Simulation summary

rev-vdW-DF2 predicts that In_Ru in RuSi(110) (CsCl type, Ru/Si termination, depth 2.2 Å) (remark: this method missed its lab check on pure metals) has a substitution energy (In taken from gaseous InH3 minus 3/2 H2, Ru returned to solid Ru) of 1.25 eV and a segregation energy (from the like site 4.2 Å deep, negative if this site is favored) of -0.97 eV.

RPBE predicts that the P_Si substitutional defect at the (131) twin boundary in C54-type TiSi2 (solute coverage of one atom per 0.73 nm², a < b < c setting) (remark: not checked against measurements) has a Rice-Wang change in the work of separation per solute atom (negative if embrittling) (solute left where the cleavage finds it) of -0.30 eV.

r²SCAN with HSE06 band edges gives Co in an interstitial position in cubic BAs (remark: a lower state may be missing; such peaks were too low in GaN) an emission peak if radiative (hole capture at charge 0) of 0.91 eV.

PBE0-D3(BJ)//ωB97X-D3(BJ) gives the gas-phase DEA reaction VOF + e⁻ → VF + O⁻ (remark: not checked against measurements) a thermochemical threshold energy at 0 K of 4.78 eV.

transition-state theory with Eckart tunneling on ωB97M-V//ωB97X-D3(BJ) gives the gas-phase reaction RuO4 + HOSiH2OSiH2OH → RuO3(OSiH2OSiH2OH)(OH) (path: proton relay through the neighboring OH; second reactant: a molecular model of a pair of neighbouring silanols; surface modeled: silica) (remark: not checked against measurements; the direct proton transfer may be lower) a log10 of the rate constant in cm³ molecule⁻¹ s⁻¹ (100 °C, high-pressure limit) of -34.3, a log10 of the rate constant in cm³ molecule⁻¹ s⁻¹ (200 °C, high-pressure limit) of -30.4, a log10 of the rate constant in cm³ molecule⁻¹ s⁻¹ (300 °C, high-pressure limit) of -27.9 and a log10 of the rate constant in cm³ molecule⁻¹ s⁻¹ (400 °C, high-pressure limit) of -26.1.

DFT (r2SCAN) gives an In atom (bonded to 5 O; 2.97 Å from the defect) at interstitial H (charge -1; as a hydroxyl; nearest metals In at 2.7 Å, In at 2.7 Å, Ga at 2.9 Å, In at 3.0 Å and In at 3.0 Å) in amorphous indium-gallium oxide (1:1 In:Ga) (remark: such values missed their lab check, which had only other elements; a learned potential made the glass; metals trap two of the electrons, and in HSE06 such forms are almost never as stable as charge +1) a quadrupole coupling C_Q of ¹¹⁵In of 289 MHz and a field-gradient asymmetry η of 0.58.

DFT (r2SCAN) predicts that an O atom (bonded to 2 Ga and 1 Zn; 2.53 Å from the defect) at interstitial H (charge -1; as H on metal; nearest metals In at 1.8 Å, Ga at 2.2 Å, Ga at 2.7 Å, Zn at 3.1 Å and In at 3.1 Å) in amorphous In-Ga-Zn oxide (In:Ga:Zn = 1:2:1) (remark: such values missed their lab check; a learned potential made the glass; usually not the lowest form at this charge) has a quadrupole coupling C_Q of ¹⁷O of 5.76 MHz and a field-gradient asymmetry η of 0.15.

RPBE ΔSCF on r²SCAN+rVV10 geometries gives a surface Ru atom (bonded to 6 Al and 4 Ru, and to Cl and W of the adsorbate; 0.2 Å above the adsorbate-free surface's top heavy atom; one of 2 alike) beside intact adsorbed WOCl4 on clean RuAl(110) surface (θ = 1.00 nm⁻²) (remark: its lab check passed, but had no case like this; its calibration, in a metal, may not carry over; at best metastable, as a reacted form is lower) a core-level Ru 3d5/2 binding energy (from the Fermi level, calibrated to one measured line) of 278.96 eV.

DFT (PBEsol) predicts that the layered Ruddlesden-Popper perovskite Sr2ZrO4 (monodomain P42/ncm phase under (001) epitaxial strain of +2%, referred to ideal Ruddlesden-Popper axes a ≤ b, fixed-strain response at 0 K) (remark: not checked against measurements) has a mean static permittivity of 26.4, a static permittivity normal to the film of 14.1, a static permittivity along a of 32.6, a static permittivity along b of 32.6 and a static permittivity along c of 14.1.

r²SCAN+rVV10 predicts that TiCl4 adsorbed on a full inhibitor layer of butanethiol (bound by BuSH + OH* → C4H9S* + H2O; 2.7 per nm²) on amorphous TiO2 with 4.1 OH per nm² (1.46 nm² cell) (remark: not checked against measurements; one patch of a glass that a learned potential made) has a molecular adsorption energy (negative if bound) of -1.59 eV.

HSE06 on r²SCAN geometries predicts that an O atom (bonded to 2 Ga and 1 Zn; 1.70 Å from the defect) at interstitial H (charge +1; as a hydroxyl; nearest metals Zn at 2.3 Å, Zn at 2.5 Å, In at 2.7 Å, Ga at 2.9 Å and Ga at 3.0 Å) in amorphous 2:2:1 indium-gallium-zinc oxide (remark: such values missed their lab check; a learned potential made the glass; includes a lasting rearrangement of the glass) has a quadrupole coupling C_Q of ¹⁷O of -3.74 MHz.

r²SCAN+rVV10 gives the reaction Mo(NMe2)4 → Mo(NMe2)3* + NMe2* (with further changes of bonds; Mo(NMe2)4 = tetrakis(dimethylamido)molybdenum) on hydroxylated monoclinic ZrO2(-111), with 4.5 bridging OH per nm² (1.33 nm² cell) (remark: other bonds change too) a length of the new Mo-O bond in the product of 1.84 Å and a length of the new N-Zr bond in the product of 2.50 Å.

r²SCAN + Boltzmann transport with a constant relaxation time predicts that 1T'-TaTe2 (C2/m) (r2SCAN structure, axes b < c < a) (remark: this method missed its lab check on Hall coefficients for a constant mean free path; without dispersion, so weakly bound layers or chains may lie too far apart; so anisotropic that a polycrystal's value can lie far from the mean) has an ordinary weak-field Hall coefficient at 295 K (negative if electron-like) (averaged over directions) of -2.70 ×10⁻¹⁰ m³/C.

harmonic transition-state theory on optB88-vdW//rev-vdW-DF2 predicts that the conversion of adsorbed AlH3Cl and adsorbed TaCl4 into adsorbed TaHCl4 and adsorbed AlH2Cl on Al-terminated Al3Ta(110) (remark: the same calculation in rev-vdW-DF2 missed its lab check on barriers; a lower path, on which other bonds change too, may exist) has a log10 of the backward rate constant in s⁻¹ (300 °C, per site at unit coverages) of 6.8.

rev-vdW-DF2//r²SCAN+rVV10 gives the reaction O-H* + HfCl4 → O-HfCl3* + HCl (first ligand exchange) on hydroxylated MgO(111), with 13.1 bridging OH per nm² (0.91 nm² cell) (remark: r2SCAN+rVV10 missed its lab check on barriers) an activation barrier (from the adsorbed state) of 0.43 eV, a transition-state energy (relative to the separated reactants) of -1.81 eV and a reverse barrier (from the adsorbed products) of 0.45 eV.

transition-state theory on optB88-vdW//r²SCAN+rVV10 gives the reaction Ru(tmm)(CO)3 → C7H5O3Ru* + H* (by C-H scission; Ru(tmm)(CO)3 = tricarbonyl(trimethylenemethane)ruthenium) at a full inhibitor layer of butylphosphonic acid (bound by BuPO3H2 → PC4H10O3* + ½ H2; 5.9 per nm²), less one molecule per cell, on clean molybdenum (110) surface (1.54 nm² supercell, gas pressure 10 Pa) (remark: not checked against measurements; from a constrained structure, not a true saddle; the inhibitors move aside, over an unknown barrier; the reference layer relaxed to a lower form; with estimated vibrations) a log10 of the rate constant of the reaction from the adsorbed state in s⁻¹ (250 °C) of -42.6.

LAK predicts that orthorhombic Cd2 Cs5 Tl11 (#38) (structure optimized with r2SCAN, axes chosen so that b > c > a) has a mean Fermi velocity of 6.23 ×10⁵ m/s.

RPBE//rev-vdW-DF2 predicts that the reaction Ru(dmbd)(CO)3* → Ru(dmbd)(CO)2* + CO* on Ru(0001) precovered with 7.5 NH per nm² (1.59 nm² cell, dmbd: 2,3-dimethylbutadiene) (remark: the top lies below the separated reactants or products) has an energy of the transition state relative to the gas-phase reactant of 0.24 eV and an energy of the transition state less that on the clean surface, both relative to the gas of 1.19 eV.

DFT (r2SCAN) gives an O atom (bonded to 2 In and 1 Ga; 3.96 Å from the defect) at interstitial H (charge -1; as H on metal; nearest metals Ga at 1.6 Å, Ga at 2.2 Å, In at 2.2 Å, Ga at 2.8 Å and Zn at 3.0 Å) in melt-quenched amorphous InGaZnO4 (quench rate 270 K/ps) (remark: not checked against measurements; a learned potential made the glass; usually not the lowest form at this charge; without the cell's charged background, about 0.2 eV higher per unit of positive charge; with the core hole its sign may differ) an initial-state O 1s binding-energy shift (relative to its element's mean in the defect-free film) of -0.21 eV and an initial-state O 1s binding-energy shift (relative to the same atom without the defect) of -0.26 eV.

r²SCAN+rVV10 gives the reaction Si3H8 → SiH(SiH3)2* + H* (opening one of the surface's Si-Si bonds) on dimerized Si(100)-(2×1) surface saturated with one H atom per dimer atom (surface cell area 1.18 nm²) a length of the new Si-Si bond in the product of 2.34 Å and a length of the new H-Si bond in the product of 1.49 Å.

ωB97M-V/SMD//B3LYP-D4 predicts that the first transition state in the aqueous cleavage of the Si-N bond of Si(NH2)2F-NHSiH3 (a cluster model of silicon nitride) by water (1 further explicit water, in pure water, associative path; at this point: Si-O forms and 2 H transfers) has a Si-N Wiberg bond order (bond to the leaving group) of 0.78, an intrinsic atomic orbital charge on the central Si of 1.82 e, an intrinsic atomic orbital charge on the leaving N of -1.19 e and a Si-O Wiberg bond order (forming bond) of 0.33.

DFT (r2SCAN) gives interstitial B in a metal/insulator/metal stack of amorphous SiO2 between Mo(110) electrodes, with 1.8 more O per nm² (1.7 Å from the outermost atomic plane of the electrode at interface 1, 8.9×10¹³ cm⁻²) (remark: one site in one model) a number of Bader electrons that the electrode gains from the defect of 0.58, a length of the B atom's shortest bond, to O of 1.39 Å and a Bader charge of the B atom of 1.21 e.

harmonic transition-state theory on RPBE//rev-vdW-DF2 predicts that *SiClF2 → *SiF2 + *Cl on t-MoSi2(112) (tetragonal phase, Si-terminated) (remark: the saddle has no imaginary mode on a rigid slab) has a log10 of the forward rate constant in s⁻¹ (200 °C) of 7.1, a log10 of the forward rate constant in s⁻¹ (300 °C) of 8.0, a log10 of the forward rate constant in s⁻¹ (400 °C) of 8.6 and a log10 of the backward rate constant in s⁻¹ (300 °C, per site at unit coverages) of 8.1.

LAK on r²SCAN geometries predicts that a Zn atom (neighbours O at 1.94, 1.95, 2.03 and 2.04 Å; H at 1.85 Å; nearest metal In at 2.85 Å; 1.85 Å from the defect) at interstitial H (charge 0; as H on metal; nearest metals Zn at 1.8 Å, Zn at 2.0 Å, In at 2.3 Å, In at 3.0 Å and Zn at 3.1 Å) in amorphous indium-zinc oxide (1:3 In:Zn) (remark: a learned potential made the glass; the structure isn't a minimum in HSE06; the isotropic part lacks core polarization; this form is never the stable one in HSE06) has an isotropic ⁶⁷Zn hyperfine coupling of -42.8 MHz, a principal ⁶⁷Zn hyperfine value (smallest in size) of -35.1 MHz, a principal ⁶⁷Zn hyperfine value (middle in size) of -39.2 MHz and a principal ⁶⁷Zn hyperfine value (largest in size) of -54.1 MHz.